Calculated properties

barium fluoride (BaF$_{2}$) (Fm$\bar{3}$m, cubic), CaF2-type, under pure shear stress on (111) along [11$\bar{2}$] by DFT (PBEsol) → Cauchy shear stress τ under 1.4% shear deformation 0.36 GPa, Cauchy shear stress τ under 3.5% shear deformation 0.90 GPa, Cauchy shear stress τ under 7% shear deformation 1.80 GPa, Cauchy shear stress τ under 10.5% shear deformation 2.70 GPa, Cauchy shear stress τ under 14% shear deformation 3.60 GPa, Cauchy shear stress τ under 17.5% shear deformation 4.50 GPa
amorphous In-Zn-O with In:Zn = 5:1, O atom (bonded to 3 In; 4.00 Å from the defect) at an O vacancy holding two H (charge +2; as one H on metal and a hydroxyl; the missing O was bonded to 3 In; nearest metals In at 2.0 Å, In at 2.3 Å, In at 2.7 Å, Zn at 2.8 Å and In at 3.5 Å) by HSE06 on r2SCAN geometries (remark: such values missed their lab check; a learned potential made the glass) → nuclear quadrupole coupling constant C_Q of ¹⁷O 5.66 MHz
zinc indium gallium oxide (ZnInGaO$_{4}$) (R3m, rhombohedral), substitutional Mn impurity at the Zn site ($\mathrm{Mn_{Zn}}$), ordered approximant, q = +1 defect with 4 unpaired e⁻ by DFT (PBEsol) (remark: its small supercell probably lowers the symmetry) → Mn self-force constant along the softest principal axis 12.3 eV/Å², middle eigenvalue of the on-site force-constant matrix of Mn 12.5 eV/Å², on-site spring constant k$_{max}$ of manganese in the direction of greatest stiffness 21.6 eV/Å²
bulk AlP (F-43m) in which 1.56% of the aluminum sites are occupied by silicon (impurity density 3.8×10²⁰ cm⁻³), periodically repeated neutral dopants, lattice constants fixed at the undoped r2SCAN values, no SOC by LAK on r2SCAN geometries (remark: not checked against measurements) → E$_{F}$ − E$_{C}$ (rigid-band approximation, undoped host at the same electron concentration) 0.214 eV, rigid-band density of states at the Fermi level of the undoped host at the same electron concentration 2.9e+21 per eV per cm³
Cl-passivated Si(111), reaction GeH2(g) + Cl* → GeH2Cl* (insertion in a surface bond) at a surface Si atom, simulation cell of area 1.15 nm² by HSE06-D3(BJ)//r2SCAN+rVV10 (remark: not checked against measurements; the saddle covers only part of the step; the saddle may be that of another motion) → E$_{act}$ (adsorbed reactants → TS) 0.17 eV, transition-state energy relative to the separated reactants -0.19 eV, reverse activation energy 1.69 eV, overall energy barrier (largest rise from any state to a subsequent one) 0.17 eV
substitutional defect Lu_Mo in an unsupported 2H-MoS$_{2}$ sheet one monolayer thick by HSE06 hybrid DFT (remark: such values missed their lab check) → (1-/2-) thermodynamic transition level above the valence band edge 2.05 eV, (1-/2-) thermodynamic transition level below the conduction band edge 0.17 eV, position of the -1/-2 defect transition level relative to E$_{vac}$ -4.33 eV
gaseous AsH2Ph, name: phenylarsine by binary-encounter-Bethe (BEB) theory on G0W0 levels//ωB97X-D3(BJ) (remark: this method missed its lab check) → σ$_{max}$ (total electron-impact ionization) 18.9 Å²
H interstitial near the o-HfO$_{2}$(100)/a-Al$_{2}$O$_{3}$ interface, 0.2 Å from interface 1 in a-Al$_{2}$O$_{3}$, bonded to 1 O for q = +1 and to 2 Al for q = -1 by HSE06 hybrid DFT (remark: one site in one model; the H stays a proton, with its electrons on the stack's own atoms; this method missed its lab check) → isotropic 177Hf hyperfine splitting constant of the atom bearing the most spin density, in the 0 charge state 38.1 MHz
hydroxylated MgO(111), with 13.1 bridging OH per nm², reacted CF2 (split into CHFO (with OH from the slab, with no bond to the surface) and F (on Mg)), coverage 1.09 per nm² by r2SCAN on r2SCAN+rVV10 geometries (remark: other products may be lower) → change in vacuum level on adsorption (after minus before) 1.44 eV
BH$_{3}$* → BH$_{2}$* + H* step on the (111) facet of Rh precovered with 1.3 hfac per nm², 1.57 nm² cell, hfac: hexafluoroacetylacetonate by RPBE//rev-vdW-DF2 (remark: any barrier to entering the layer is left out) → transition-state energy relative to the gas-phase reactant -1.93 eV
O interstitial at the a-SiO$_{2}$/a-InGaZnO$_{4}$ interface, structural model 2, z = 0.4 Å into a-SiO$_{2}$ (z = 0 at interface 2), nearest bonded atoms 2 O at q = +2, 1 Si and 2 Zn at q = -2 by HSE06 hybrid DFT (remark: one site in one model; includes a wider rearrangement of the stack; this method missed its lab check; includes rebonding) → mass-weighted structural difference between the equilibrium geometries in charge states 0 and -1 19.6 amu^½ Å
aqueous cleavage of the Ge-O bond of GeH2(GeH3)-OH (a cluster model of germanium) by HF with H3O⁺, 3 additional explicit water molecules, 1 M preassociated etchant, associative pathway by ωB97M-V/SMD//B3LYP-D4 (remark: this method missed its lab check; rough, as its top isn't a saddle) → overall free-energy barrier ΔG‡ (25 °C, largest climb from the reactants or any earlier minimum) 10.9 kJ/mol, log10 of the Eyring rate constant per bond (s⁻¹) at 25 °C and 1 M preassociated etchant 10.9
gallium phosphide (GaP), Zn–Zn complex ($\mathrm{Zn_{Ga}}$–$\mathrm{Zn_{Ga}}$), charge -1, spin 1/2, about C2v symmetry, nucleus: P with 3 Ga at 2.34 to 2.36 Å and 1 Zn at 2.39 Å, 3.82 Å from the atom with the most spin, mean of 2 alike by r2SCAN on HSE06 geometries (remark: probably depends on the cell's size; the isotropic part lacks core polarization) → isotropic component of the phosphorus-31 hyperfine tensor 63.7 MHz, axial hyperfine parameter b of phosphorus-31 (with A∥ = a + 2b) 31.7 MHz
one adsorbed Mn atom on an Ag(111) substrate, adsorbed without reacting with the surface by DFT (PBEsol) (remark: the same calculation in r2SCAN+rVV10 missed its lab check) → E$_{b}$ = E$_{slab}$ + E$_{atom}$ − E$_{slab}$+atom 2.30 eV
hafnium oxide (HfO$_{2}$) (Pca2$_{1}$, orthorhombic), substitutional La impurity at the Hf site ($\mathrm{La_{Hf}}$), charge 0, spin 1/2, about C1 symmetry, nucleus: Hf with 7 O at 2.03 to 2.27 Å, 4.01 Å from the atom with the most spin by DD-PBE0 on HSE06 geometries (remark: a lower, rearranged state exists; the electron may be partly the host's own) → spin density integrated over the atom's Voronoi cell 0.008 electrons
quartz (SiO$_{2}$) (P3$_{2}$21, trigonal), substitutional Ag impurity at the Si site ($\mathrm{Ag_{Si}}$), +1 charge state, S = 1, near-C1 symmetry by HSE06 hybrid DFT (remark: a lower, rearranged state exists; may be spin-contaminated) → integrated spin density summed over all Ag sites 0.03 electrons, integrated spin density summed over all O sites 1.99 electrons, integrated spin density summed over all Si sites -0.02 electrons
Si-H bond oxidation by H$_{2}$O$_{2}$ together with HF in water, with the SiH(SiH$_{3}$)$_{2}$-H cluster representing silicon, +3 explicit H2O, [preassociated etchant] = 1 M, one-step oxidation by r2SCAN-D4/SMD//B3LYP-D4 (remark: this method missed its lab check; the change with temperature is unreliable; another saddle is lower in this method) → log10 of the Eyring rate constant per bond (s⁻¹) at 80 °C and 1 M preassociated etchant -3.8
Ge, S–B complex ($\mathrm{S_{Ge}}$–$\mathrm{B_{Ge}}$), at the measured lattice, charge 0, spin 1/2, about Cs symmetry, nucleus: Ge with 4 Ge at 2.42 to 2.44 Å, 2.42 Å from the atom with the most spin by DD-PBE0 on HSE06 geometries → spin density integrated over the atom's Voronoi cell 0.048 electrons
Si vacancy near the interface of pseudomorphic Si on Si$_{0.75}$Ge$_{0.25}$(001), at a depth of 7.6 Å in the Si$_{0.75}$Ge$_{0.25}$ from interface 1, with 1 Ge + 3 Si as nearest neighbors by TASK (remark: one site in one model; one charge is only metastable; the same calculation in HSE06 missed its lab check) → E$_{t}$ − E$_{v}$ (+2/+1), Si$_{0.75}$Ge$_{0.25}$ -0.24 eV
amorphous In-Zn-O with In:Zn = 1:1, In atom (bonded to 6 O at 2.11 to 2.40 Å), no defects, quench #5 by r2SCAN with semicore states (remark: such values missed their lab check, which had only other elements; a learned potential made the glass) → C_Q(¹¹⁵In) -216 MHz
θ-Al$_{2}$O$_{3}$ (C2/m, monoclinic), H–F complex ($\mathrm{H_{i}}$–$\mathrm{F_{O}}$), charge -1, spin 1/2, on the O site with 3 Al at a mean 1.83 Å, about C1 symmetry, nucleus: O with 4 Al at 1.80 to 1.97 Å, 1.8 Å from the atom with the most spin by HSE06 hybrid DFT (remark: this charge is never the stable one) → a$_{iso}$(¹⁷O) -90.8 MHz, A$_{dip}$(¹⁷O) (A∥ = A$_{iso}$ + 2A_dip) -6.47 MHz, nuclear quadrupole coupling constant of ¹⁷O 0.39 MHz, asymmetry parameter η 0.80, spin density integrated over the atom's Voronoi cell 0.055 electrons, net s-electron spin within the atom's projector augmented-wave sphere 0.010 electrons
amorphous indium gallium zinc oxide with an atomic ratio of In:Ga:Zn = 2:1:1, Zn atom (bonded to 6 O; 3.53 Å from the defect) at interstitial H (charge -1; as a hydroxyl; nearest metals Ga at 2.2 Å, Zn at 2.3 Å, In at 2.4 Å, In at 3.0 Å and In at 3.0 Å) by r2SCAN meta-GGA (remark: such values missed their lab check; a learned potential made the glass; it may ionize in a larger cell; metals trap two of the electrons, and in HSE06 such forms are almost never as stable as charge +1) → nuclear quadrupole coupling constant C_Q of ⁶⁷Zn 10.1 MHz, electric field gradient asymmetry parameter 0.67
zinc-blende GaAs (F-43m), Sn on Ga's site next to a vacancy of As, net spin 1 μB at charge +1 and 0 μB at charge 0, in a metastable form at charge +1 by DD-r2SCAN (remark: one charge is never the lowest (negative U); one vibration describes it poorly; from an extrapolated curve; such barriers missed their lab check, and real ones can be far lower) → classical barrier to hole trapping by the defect in charge state 0, from configuration-coordinate curves 0.01 eV
NbAl3 (I4/mmm), Fe on Nb's site, rich limits set by the pure elements or spontaneous vacancies, ignoring other compounds by optB86b-vdW on r2SCAN geometries (remark: not checked against measurements) → defect formation energy of dissolved Fe, Nb-rich chemical potentials, bulk Fe reference 1.43 eV, defect formation energy of dissolved Fe, Al-rich chemical potentials, bulk Fe reference -0.25 eV